PBE+D3(BJ) gives titanium tribromide [P1̄, no. 2] a net spin moment of 0.25 Bohr magnetons per atom.

DFT (PBE) predicts that a (110)-oriented surface of Lu-Re-Ni-Al compound LuReNiAl [F4̄3m, no. 216] (8.9 Å thin film) has a calculated band-gap energy of 0.00 eV.

MACE-MPA-0 (machine-learned potential) gives a neutral vacant O site (VO) in cubic CsO₄Cl (24-atom supercell, referenced to the pure elements) a defect formation energy of 0.47 eV.

DFT (PBE) gives Pd₆Si₂Ge [P6̄, no. 174] a density of states N(E) averaged over approximately EF ± 0.4 eV of 0.222 states/eV per atom.

DFT (PBE) gives a neutral Be-on-P antisite in K4BePAs [R3m] (28-atom cell, from the pure elements) a defect formation energy of 4.47 eV.

PET-OMat-S (machine-learned potential) predicts that Ca3Zn6As3BiP2 [P31m] has an average volume per atom of 21.8 Å3/atom.

PET-OMAD-S (machine-learned potential) gives a (101̄0)-oriented surface of Zr₂VN₃ (zirconium vanadium nitride) [P3̄m1, no. 164] (10.9 Å thin film) a surface energy σ of 2.47 J m⁻².

DFT (PBEsol) gives a (100)-oriented surface of platinum dialuminide [I4/mcm, no. 140] (15.2 Å thin film) an E_vac − EF of 4.17 eV.

DFT (r2SCAN) gives NaAg2CuI4 [P-42m] (remark: doubtful: the cell and its end members may not have kept one structure) a mixing energy relative to Na₃CuI₄ and Ag₃CuI₄ in the P4̄3m structure of 5.028 meV/atom.

DFT (PBE) gives the (100) surface of AgCuS [Cmcm] (7.8 Å film) an electron affinity of 3.89 eV.

hybrid DFT (HSE06) predicts that ZnAlCrS₄ (zinc aluminum chromium sulfide) [Imma, no. 74] has a calculated band-gap energy of 2.26 eV.

DFT (PBEsol) gives NdBi₂O₄Br [P4/mmm, no. 123] a density of states N(E) averaged over approximately EF ± 0.4 eV of 0.613 states/eV per atom, a near-EF spin polarization of 96.88 % and a maximum atom-resolved spin moment of 2.780 μB.

DFT (PBE) predicts that a (010)-oriented surface of Ti-Mo compound TiMo [Cmmm, no. 65] (11.7 Å thin film) has a calculated band-gap energy of 0.00 eV.

DFT-LDA gives Sb at the Te position (SbTe) in platinum ditelluride [P3̄m1, no. 164] (16.7% Sb-doped) a density of states N(E) averaged over approximately EF ± 0.4 eV of 0.302 states/eV per atom.

DFT (PBE) predicts that Ti2ZrVO8 [C222] has a D_calc of 4.145 g/cm^3, a mean nearest-neighbour distance of 1.951 Å, a cell parameter a of 5.444 Å, a b lattice parameter of 9.880 Å, a c lattice constant of 5.451 Å and an avg. distance from V to its 6 NNs of 1.940 Å.

HSE06@PBE gives InGaSeTe [R3m] a calculated lowest direct band-gap energy E_dir of 1.059 eV.